Calculated properties

According to r2SCAN+rVV10, a surface Mo atom (bonded to O and 10 Mo, and to C of the adsorbate; 1.1 Å below the adsorbate-free surface's top heavy atom; one of 2 alike) beside reacted AlMe2Cl (split into CH3AlCl (on Mo and O) and CH3 (on Mo)) on Mo(110), with half a layer of O in threefold hollows (2×1) (coverage 0.89 per nm²) (remark: other products may be lower) has a r(Mo-O) of 2.23 Å, a lower end of the Mo–Mo bond-length range of 2.59 Å, a longest Mo–Mo bond length of 3.26 Å and a length of the Mo-C bond to the adsorbed species of 2.66 Å. According to r2SCAN+rVV10, a Mo atom (in ClMoO2; bonded to 2 O and Cl, and to 2 O of the surface) of the adsorbed product of the step MoO2Cl2 → MoO2Cl* + Cl* on hexagonal La2O3 with a bare (0001) surface (adsorbed at a surface density of 0.83 × 10¹⁴ per cm²) (remark: the product may have lower forms) has a r(Mo-O) of 1.76 Å, a r(Mo-Cl) of 2.29 Å, a d_min(Mo_ads–O_surf) of 1.76 Å, a maximum bond length r_max(Mo–O_surf) of 2.22 Å and a height above the topmost non-hydrogen atom of the adsorbate-free surface of 2.1 Å. At the r2SCAN+rVV10 level, a Mo atom (in ClMoO2; bonded to 2 O and Cl, and to Ir of the surface) of the adsorbed product of the step MoO2Cl2 → MoO2Cl* + Cl* on bare Ir(111) surface (adsorbed at a surface density of 0.98 × 10¹⁴ per cm²) (remark: the product may have lower forms) shows a r(Mo-O) of 1.77 Å, a r(Mo-Cl) of 2.26 Å, a distance from adsorbate Mo to the bonded surface Ir atom of 2.46 Å and a height above the topmost non-hydrogen atom of the adsorbate-free surface of 2.2 Å. At the r2SCAN+rVV10 level, a Mo atom (bonded to 2 O and 2 Cl, and to N of the surface) of intact adsorbed MoO2Cl2 on bare cubic TaN(100), distorted (coverage 0.65 per nm²) (remark: the thin slab distorts; the surface is metastable, as it has a lower form) shows a r(Mo-O) of 1.95 Å, a r(Mo-Cl) of 2.58 Å, a distance from adsorbate Mo to the bonded surface N atom of 2.13 Å and a height above the topmost non-hydrogen atom of the adsorbate-free surface of 1.4 Å.